First-principles data

r2SCAN+rVV10 gives benzotriazole adsorbed on α-cristobalite SiO2(101) with 2.4 OSiMe3 and 2.4 OH per nm² (coverage 0.61 per nm², intact) (remark: distant slab atoms move, so it may depend on the cell's size; one of several forms of this termination) a shortest hydrogen bond donated by surface O-H groups, H···N distance of 1.75 Å and a largest-magnitude change in N-N bond length on adsorption (signed) of -0.013 Å.